[r2SCAN] amorphous form of InGaZnO4, Ga atom (bonded to 5 O; 2.86 Å from the defect) at interstitial H (charge +1; as a hydroxyl; nearest metals Zn at 2.2 Å, In at 2.6 Å, Ga at 2.7 Å, In at 2.8 Å and Ga at 2.9 Å) (remark: not checked against measurements; a learned potential made the glass; without the cell's charged background, about 0.2 eV higher per unit of positive charge; with the core hole its sign may differ): initial-state gallium 1s core-electron binding energy minus its mean value in the film without defects = 0.46 eV, initial-state Ga 1s core-level binding energy shift relative to the same atom in the defect-free structure = -0.02 eV